DFT results

Within r2SCAN meta-GGA, ZrBe$_{2}$F$_{8}$ (No. 82) is found to have a ΔH$_{f}$ of -3.67 eV/atom.
Within r2SCAN+rVV10, BiAcO$_{2}$Te (No. 107) is found to have a ΔH$_{f}$ of -2.14 eV/atom.
NiTaGe (No. 62) was studied in r2SCAN meta-GGA, where its ΔH$_{f}$ equals -0.45 eV/atom.
Within r2SCAN meta-GGA, PbBa$_{2}$B$_{6}$O$_{12}$ (No. 167) is found to have a ΔH$_{f}$ of -2.68 eV/atom.
Within r2SCAN+U, CoLiF$_{4}$ (No. 14) is found to have a ΔH$_{f}$ of -2.52 eV/atom.
Within DFT (PBEsol), OsAcN$_{2}$ (No. 123) is found to have a ΔH$_{f}$ of -0.78 eV/atom.
Within r2SCAN meta-GGA, Nb$_{2}$Sn$_{3}$CdBa$_{6}$O$_{18}$ (No. 107) is found to have a ΔH$_{f}$ of -2.70 eV/atom.
Within r2SCAN meta-GGA, Li2NiO2 (P-3m1) is found to have a ΔH$_{f}$ of -1.65 eV/atom.